Within DFT-r2SCAN, Na3CeZr2S6 in C2/m, monoclinic is found to have a nearest neighbours (Zr–S) of 2.62 Å, a nearest neighbours (Na–S) of 2.77 Å and a nearest neighbours (Ce–S) of 2.80 Å.

Within r²SCAN+rVV10, Rb4Pm3TmS8 in R-3m, rhombohedral is found to have a nearest neighbours (Tm–S) of 2.75 Å, a nearest neighbours (Pm–S) of 2.82 Å and a nearest neighbours (Rb–S) of 3.30 Å.